Simulation summary

N DB with three Ga back bonds near the Al$_2$SiO$_5$/(0001) GaN interface, 1.0 Å into the GaN from interface 2, the N face, (000-1), of GaN against Al2SiO5, total charge 0, reaction: N-H + H′2 → N-H′ + HH′
functional: HSE
remark: one path at one site in one model; not checked against measurements
E$_{IS}$ − [E(neutral passivated site) + E(H$_2$, gas)]: 0.20 eV
transition-state energy relative to the isolated neutral passivated site and gas-phase H$_2$: 2.39 eV
final-state energy minus the summed energies of the separate neutral passivated site and gas-phase H$_2$ molecule: 0.20 eV

N-Si2 dangling bond near the polar Al$_{0.25}$Ga$_{0.75}$N/Si$_3$N$_4$ interfaces, 4.8 Å into the amorphous Si3N4 from interface 2, the N face, (000-1), of Al0.25Ga0.75N against Si3N4, total charge 0, reaction: N-H + H′2 → N-H′ + HH′
functional: HISS
remark: one path at one site in one model; not checked against measurements
E$_{IS}$ − [E(neutral passivated site) + E(H$_2$, gas)]: 0.57 eV
final-state energy minus the summed energies of the separate neutral passivated site and gas-phase H$_2$ molecule: 0.57 eV

In dangling bond (back-bonded to two P and one O) near the Al$_2$O$_3$/In-terminated InP(001) interface, 0.4 Å into the InP from interface 2, the lower cation-terminated (001) face of InP against Al2O3, total charge 0, reaction: In-H + H′2 → In-H′ + HH′
functional: r²SCAN+rVV10
remark: one path at one site in one model; not checked against measurements
E$_{IS}$ − [E(neutral passivated site) + E(H$_2$, gas)]: -0.04 eV
transition-state energy relative to the isolated neutral passivated site and gas-phase H$_2$: 0.61 eV